Simulation summary

cubic OsO3 (Pm-3m, #221), hydrogen-for-oxygen substitution (HO), 1 of 24 replaced by r²SCAN (remark: doubtful) → ΔE_sub 2.56 eV
monoclinic Zn2MgO3 (Cm, #8), aluminum-for-zinc substitution (AlZn) (site 1 of 4), 1 of 12 replaced by PBEsol → ΔE_sub -2.71 eV
rhombohedral WTiLi2O6 (R3, #146), vanadium-for-tungsten substitution, 1 of 4 replaced by WC (remark: doubtful: it includes the strain energy of another functional's geometry) → ΔE_sub 1.95 eV
tetragonal SiGe2C (P-4m2, #115), indium-for-silicon substitution (InSi), 1 of 8 replaced by rSCAN (remark: doubtful: it includes the strain energy of another functional's geometry) → ΔE_sub 1.76 eV
antiperovskite Ca3NSb, arsenic-for-antimony substitution (AsSb), 1 of 7 replaced by LDA (remark: doubtful: it includes the strain energy of another functional's geometry) → ΔE_sub 0.14 eV
trigonal TiSiC2 (P3m1, #156), phosphorus-for-carbon substitution (PC) (site 6 of 6), 1 of 24 replaced by PBEsol → ΔE_sub 0.97 eV
SnSiGe2 (P-4m2), Ga substituting for Sn, 1 in 8 by PET-MAD-S 1.6 (machine-learned potential) → ΔE_sub -0.43 eV
2H-MoS2, phosphorus-for-sulfur substitution (PS), +1.5% biaxial strain in the (0001) plane, 1/16 doping by PBE+D3(BJ) → ΔE_sub 1.67 eV